With r2SCAN+rVV10, we obtain for Lu₂CdSe₄ [Pnma] a net magnetization of 0.00 μB per atom.
Measurements on Ca3N2 (Ia-3) find a band gap of 1.55 eV (α, anti-bixbyite). Calculations on Ca3N2 [Ia-3] with HSE06 yield a computed Eg^dir of 2.09 eV.
Calculations on Bi₂NiO₆ [P3̄1m] with r2SCAN+U yield a largest atomic magnetic moment of 1.74 μ_B, a saturation magnetization of 0.00 T and an energy gain of the FM state over the most stable alternative spin configuration of -7 meV per magnetic atom.
Calculations on Ca4Al2Sb2Se3 [P-3m1] with r²SCAN yield a shear modulus μ of 34 GPa and an E of 83 GPa.
Calculations on K2CuAlF6 [I4/mmm] with r2SCAN+rVV10 yield a density ρ of 3.59 g/cm^3 and an atomization energy per atom of 4.57 eV per atom.
With HSEsol, we obtain for Cs₂₃AlTh₁₂Se₃₆ [Cm] a computed Eg^SOC of 1.54 eV, a density ρ of 5.46 g/cm^3 and a decomposition energy ΔEd (compound minus competing phases) of 20 meV per atom.
With r²SCAN, we obtain for RbBaTaO₄ [P4/nmm] a volume of 16.3 Å³ per atom.
Calculations on Mn₃AlC [Pm3̄m] with r²SCAN yield a shear modulus μ of 78 GPa and an E of 192 GPa.